{"formula": "a-Al2O3 slab with 7.2 surface OH per nm²", "case": "reaction O-H* + MoF6 → O-MoF5* + HF at a full inhibitor layer of bis(dimethylamino)dimethylsilane (bound by SiMe2(NMe2)2 + H* → SiC4H12N* + C2H7N; 1.8 per nm²), in-plane cell area 1.11 nm²", "xc": "r²SCAN+rVV10", "remark": "not checked against measurements; one patch of a glass that a learned potential made; the slab has a lower form; the top may be a constrained point on the way into the layer", "ΔE‡ shift of the TS level by the inhibitor (inhibited − uninhibited, best site on each) [eV]": 0.52}